Computed values

SrLaCo₂Si₂ (space group No. 99) by DFT (r2SCAN) => mean atoms-in-molecules (AIM) basin volume for Sr 23.8 Å³, mean atoms-in-molecules (AIM) basin volume for La 34.1 Å³, mean atoms-in-molecules (AIM) basin volume for Co 14.2 Å³, mean atoms-in-molecules (AIM) basin volume for Si 23.7 Å³
Y₄AuTe₂S (space group No. 10) by r2SCAN+rVV10 => mean atoms-in-molecules (AIM) basin volume for Y 16.3 Å³, mean atoms-in-molecules (AIM) basin volume for Au 36.9 Å³, mean atoms-in-molecules (AIM) basin volume for Te 39.6 Å³, mean atoms-in-molecules (AIM) basin volume for S 29.3 Å³